Computed values

1. YAl2Si2 (#164): PBEsol formation energy -0.41 eV per atom
2. Sn3S4Se2 (#164): PBE+D3(BJ) formation energy -0.46 eV per atom
3. MnFePtNi (Pmmm): PBE formation energy -0.15 eV per atom
4. alpha-cesium lead trichloride: PBEsol formation energy -1.55 eV per atom
5. Fe3AsO7 (#160), ferromagnetic: PBE formation energy -1.12 eV per atom
6. CdPdAl2 (#225): PBEsol formation energy -0.18 eV per atom
7. In3GaTe4 (#156): LDA (remark: doubtful: it includes the strain energy of another functional's geometry) formation energy -0.30 eV per atom
8. Mo2Ti2CN3 (#160): TPSS (remark: doubtful: it includes the strain energy of another functional's geometry) formation energy -0.89 eV per atom